{"formula": "Li2In2STe3", "sg": "C2, #5", "case": "Si_In defect, on 1 of 8 sublattice sites", "xc": "HSE06", "calculated largest spacing between adjacent energy levels near the Fermi level [eV]": 1.732, "calculated energy gap between occupied and unoccupied states [eV]": 0.000}
{"formula": "B1 CdSe", "measured": "CdSe (phase not stated): band gap = 1.7 eV (n-type electrode)", "xc": "TASK", "calculated largest spacing between adjacent energy levels near the Fermi level [eV]": 0.578, "calculated energy gap between occupied and unoccupied states [eV]": 0.578}
{"formula": "MgV2O6", "sg": "C2/m", "case": "Ti substituting for V, 1 in 12", "xc": "r2SCAN", "remark": "doubtful: a label or description may not fit the structure that was computed", "calculated largest spacing between adjacent energy levels near the Fermi level [eV]": 2.330, "calculated energy gap between occupied and unoccupied states [eV]": 0.493}
{"formula": "CuInSiTe4", "sg": "I-4, #82", "xc": "HSE06", "calculated largest spacing between adjacent energy levels near the Fermi level [eV]": 1.898, "calculated energy gap between occupied and unoccupied states [eV]": 1.898}
{"formula": "Na3LiI4", "sg": "Cmmm, #65", "xc": "GW (G₀W₀@r2SCAN)", "calculated largest spacing between adjacent energy levels near the Fermi level [eV]": 5.944, "calculated energy gap between occupied and unoccupied states [eV]": 5.944}
{"formula": "Ge6SSe3Te2", "sg": "P1, #1", "case": "Sb_Te defect (site 2 of 2), on 1 of 8 sublattice sites", "xc": "r2SCAN", "remark": "doubtful: it relaxed to a cell whose proportions differ from the given one's by over 8%", "calculated largest spacing between adjacent energy levels near the Fermi level [eV]": 0.311, "calculated energy gap between occupied and unoccupied states [eV]": 0.000}
{"formula": "Na5Co2S4Br", "sg": "Imm2, #44", "case": "Te_S defect, on 1 of 12 sublattice sites", "xc": "HSE06", "calculated largest spacing between adjacent energy levels near the Fermi level [eV]": 3.275, "calculated energy gap between occupied and unoccupied states [eV]": 3.275, "M_tot per cell [Bohr magnetons]": 0.000, "largest atomic spin magnetic moment [Bohr magnetons]": 2.546}
{"formula": "In4Se3S", "sg": "Pm, #6", "case": "neutral In_i defect, supercell size: 32 atoms", "xc": "PBEsol+D3(BJ)", "calculated largest spacing between adjacent energy levels near the Fermi level [eV]": 0.608, "calculated energy gap between occupied and unoccupied states [eV]": 0.000}